Calculated properties

Q: What does r2SCAN+rVV10 give for diamond-type C(001) with a TiN(001) overlayer?
A: The interface distance d_int is 2.10 Å.

Q: What does r2SCAN+rVV10 give for CaF₂(110) with a La(111) overlayer?
A: The interface distance d_int is 2.68 Å.

Q: What does r2SCAN+rVV10 give for Pd(001) on NiSi2(111) (fluorite structure)?
A: The interface distance d_int is 1.45 Å.

Task: estimate the r2SCAN+rVV10 result for NaCl(110) with an Ir(001) overlayer.
Answer: interface distance d_int 2.57 Å